{"compound": "Si substituting for Co at the coincidence interface of B20 CoSi(001) with two sheets of graphene", "system": "one antisite atom per 0.77 nm², matched at 4:15 surface cells, rotated by 15°, graphene strained by 0.8% and -3%", "method": "r2SCAN+rVV10", "remark": "not checked against measurements; an idealized interface, with no sites tried inside the graphene; r2SCAN probably overstates its magnetism; may not be fully relaxed; the host has moments that may be an artifact; the interface was relaxed in a higher electronic state", "free-surface segregation energy of an antisite atom from a substitutional site in bulk CoSi to the CoSi fracture surface (negative if bound) [eV]": -2.13}